Simulation summary

Within rev-vdW-DF2, FeSi (space group Pm3̄m) ((111) plane strained biaxially by +2%, remaining dimensions unchanged) (remark: doubtful) is found to have an average Fermi velocity of 1.745 10⁵ m/s.

Ni₂RhAl (space group P4/mmm) (in the unit cell of Pt₂RhAl) was studied in DFT (PBEsol), where its density of states within about 0.2 eV of the Fermi energy equals 1.216 states/eV per atom, its average Fermi velocity equals 2.498 10⁵ m/s, its spin polarization near EF equals -26.23 % and its maximum spin magnetic moment on a single atom equals 0.431 μB.